Simulation summary

SiGe (F-43m) with B on 6.25% of the Si sites (1.5×10²¹ cm⁻³), ordered alloy, periodic array of neutral dopants, at the undoped r2SCAN lattice, no spin-orbit coupling; r²SCAN (remark: not checked against measurements); Fermi velocity relative to that of the undoped band, corrected for supercell zone folding 1; spectral weight retained by the unfolded band at EF 99 %; B-derived fraction of the band at the Fermi level EF 3.4 %; contribution of the replaced host atom to the band at the Fermi surface before doping 2.5 %
Si3Ge (P-4m2) with As on 12.5% of the Ge sites (1.5×10²¹ cm⁻³), ordered alloy, periodic array of neutral dopants, at the undoped r2SCAN lattice, no spin-orbit coupling; r²SCAN (remark: not checked against measurements); Fermi velocity relative to that of the undoped band, corrected for supercell zone folding 1; spectral weight retained by the unfolded band at EF 94 %; As-derived fraction of the band at the Fermi level EF 7.7 %; contribution of the replaced host atom to the band at the Fermi surface before doping 4.4 %
Sn-doped SiGe (F-43m, 6.25% of Si sites substituted, 1.5×10²¹ cm⁻³), ordered alloy supercell, periodic charge-neutral doping, pristine r2SCAN lattice constants, SOC not included; TASK on r2SCAN geometries (remark: not checked against measurements); doped-to-undoped conduction band velocity ratio at the filling level for one electron per dopant, corrected for supercell band folding 1.01; fraction of spectral weight remaining in the unfolded conduction band at the one-electron-per-dopant filling level 97 %; site-projected CB weight on Sn (at the filling level for 1 electron/dopant) 3.7 %; site-projected conduction-band weight (replaced atom, before doping, at the level reached with one electron per dopant) 3.0 %
F-43m InP containing 7.3×10²⁰ cm⁻³ of C_P defects (3.7% of P sites), ordered neutral dopants, r2SCAN+rVV10 lattice parameters of the pristine host, spin-orbit coupling neglected; r²SCAN (remark: not checked against measurements); Fermi velocity relative to that of the undoped band, corrected for supercell zone folding 0.97; spectral weight retained by the unfolded band at EF 98 %; C-derived fraction of the band at the Fermi level EF 3.2 %; contribution of the replaced host atom to the band at the Fermi surface before doping 2.7 %